Calculated properties

(10-11) trigonal BaBi2Zn2 surface in P-3m1, No. 164, 3.6 Å thick layer; r²SCAN+SOC (remark: doubtful: the gap is so narrow that the bands may be crossed or inverted); computed bandgap 0.09 eV
monoclinic Ga8S2SeTe5 in Pm, No. 6; GW (G0W0 from r²SCAN); computed bandgap 1.46 eV
Ir3Rh3Pt2Al8 in Fmm2; LDA; computed bandgap 0.00 eV
orthorhombic MoNi2Si3 in Pmc2_1, No. 26; HSE12s; computed bandgap 0.00 eV
(100) tetragonal CaGa3Mg surface in I-4m2, No. 119, 4.2 Å thick layer; HSE06; computed bandgap 0.00 eV
(010) orthorhombic ordered Bi2S1.5Se1.5 surface in Pmc2_1, No. 26, 11.5 Å thick layer; r2SCAN; computed bandgap 1.69 eV
orthorhombic CdO3Zn2 in Cmc2_1, No. 36; HSE06; computed bandgap 1.87 eV
K7NaO4 in Imm2; HSE06; computed bandgap 1.89 eV